MoCr3B4 (Amm2, no. 38)
functional: MACE-MPA-0 (machine-learned potential)
Hill shear modulus: 224.8 GPa
modulus of elasticity (Hill average): 545.2 GPa

Ca3La3Pb2 (R-3m)
functional: SevenNet-l3i5 (machine-learned potential)
Hill shear modulus: 13.44 GPa
modulus of elasticity (Hill average): 35.32 GPa
C11: 54.05 GPa
C12: 24.16 GPa
C13: 18.70 GPa
C33: 53.87 GPa